## amorphous Si2N2O with 1.7 NH2, 3.4 OH and 3.4 NH per nm², recoil ejection of OH from the surface, COM kick to OH along the outward normal, E$_{recoil}$ = 7.624 eV, 1 O-Si bond to slab, group's O at depth 1.02 Å from topmost atom, A$_{cell}$ = 1.18 nm², T = 0 K, one run
r2SCAN molecular dynamics results
remark: a learned potential made the glass
OH kinetic energy perpendicular to the surface at 5.84 fs: 6.16 eV
OH kinetic energy perpendicular to the surface at 12.97 fs: 4.00 eV
OH kinetic energy perpendicular to the surface at 20.83 fs: 2.45 eV
OH kinetic energy perpendicular to the surface at 31.49 fs: 1.45 eV
OH kinetic energy perpendicular to the surface at 44.96 fs: 0.94 eV
OH kinetic energy perpendicular to the surface at 62.96 fs: 0.66 eV

## hydroxylated α-Al2O3(0001), with 15.3 bridging OH per nm², recoil ejection of OH from the surface, recoil: 8.56 eV to whole OH, direction: outward normal, O-Al bonds to surface: 2, depth of group's O below highest atom: 0.86 Å, cell: 1.37 nm², temperature: 0 K, one trajectory
r2SCAN molecular dynamics results
remark: the fragment may still share charge with the slab where its flight was stopped
OH kinetic energy perpendicular to the surface at 5.57 fs: 7.57 eV
OH kinetic energy perpendicular to the surface at 11.6 fs: 6.13 eV
OH kinetic energy perpendicular to the surface at 17.11 fs: 5.15 eV
OH kinetic energy perpendicular to the surface at 24.38 fs: 4.22 eV
OH kinetic energy perpendicular to the surface at 32.21 fs: 3.53 eV
OH kinetic energy perpendicular to the surface at 39.7 fs: 3.06 eV